Calculated properties

transition-state theory on optB88-vdW//r2SCAN+rVV10 predicts that bis(cyclopentadienyl)dimethylhafnium adsorbed on a full inhibitor layer of acetylacetone (enol) (bound by Hacac + NH2* → C5H7O2* + NH3; 3.4 per nm²), less one molecule per cell, on amorphous Si3N4 with 4.3 NH2 and 4.3 NH per nm² (1.16 nm² cell, gas at 10 Pa) (remark: not checked against measurements; one patch of a glass that a learned potential made; the slab has a lower form; with estimated vibrations) has a log10 of the fractional coverage of physisorbed or chemisorbed intact molecules in equilibrium with the gas at 250 °C, not counting reactions of -4.9.